Within HSE06, Tl2AgZnF6 (I4/mmm) is found to have a calculated smallest direct band-gap energy Eg,dir of 2.31 eV and a calculated band gap in the presence of spin-orbit coupling of 2.12 eV.

Within r2SCAN+rVV10, Fr3TlAs2 (Ibam) is found to have a calculated smallest direct band-gap energy Eg,dir of 0.32 eV, a calculated band gap in the presence of spin-orbit coupling of 0.20 eV and a calculated minimum vertical band gap in the presence of SOC of 0.33 eV.

Within HSE06, Rb2Ge2O3 (I2_13) is found to have a calculated smallest direct band-gap energy Eg,dir of 2.57 eV and a calculated band gap in the presence of spin-orbit coupling of 2.52 eV.

Within HSE06, Ag3SbBr2F6 (C2/m) is found to have a calculated smallest direct band-gap energy Eg,dir of 2.77 eV, a calculated band gap in the presence of spin-orbit coupling of 2.74 eV and a calculated minimum vertical band gap in the presence of SOC of 2.76 eV.

SrGa4Se7 (Pmn2_1) was studied in r2SCAN+rVV10, where its calculated smallest direct band-gap energy Eg,dir equals 2.30 eV.

Within HSE06, CuPtTaO6 (P4_2nm) is found to have a calculated smallest direct band-gap energy Eg,dir of 1.52 eV and a calculated band gap in the presence of spin-orbit coupling of 1.48 eV.

Li4ZrF8 (Pnma) was studied in HSE06, where its calculated smallest direct band-gap energy Eg,dir equals 8.52 eV and its calculated band gap in the presence of spin-orbit coupling equals 8.51 eV.

Sr2YAsO6 (R-3) was studied in HSE06, where its calculated smallest direct band-gap energy Eg,dir equals 5.75 eV and its calculated band gap in the presence of spin-orbit coupling equals 5.75 eV.